Computed values

| Compound | Symmetry | Case | Theory | Result |
|---|---|---|---|---|
| trigonal ordered Mg$_{0.5}$Cd$_{0.25}$Zn$_{0.25}$O | P3m1, no. 156 | applied [1-100]–[0001] shear of +2.25% | PBEsol | lowest q = 0 optical phonon frequency ν$_{opt}$ (minus sign if imaginary) 54.78 cm-1 |
| CaFeOS | Cmc21 | at 2 GPa | PBE | max. atomic spin moment m$_s$ 2.949 Bohr magnetons |